crystal; symmetry; system; expt.; method; result
4H-SiC; P63mc; +2.4% biaxial strain in the (0001) plane; unstrained SiC (4H, P63mc): band gap = 3.3 eV (approximate); HSE06@PBE; calculated band gap Eg 3.00 eV
1T-HfSe2; P-3m1; -; -; r2SCAN+rVV10; electron effective mass m* 0.49 mₑ
Bi1 Sb1 Se1 Te2; -; freestanding sheet, +3.2% in-plane uniaxial strain perpendicular to the shortest lattice vector, other dimensions fixed; -; DFT (PBEsol); VBM depth below vacuum 5.36 eV
Sn3S4Se2; P-3m1; -; -; PBE+D3(BJ); "length of lattice vector a 3.726 angstrom; c lattice constant 17.62 angstrom; calculated density 5.033 g/cm3; mean NN distance 2.632 angstrom"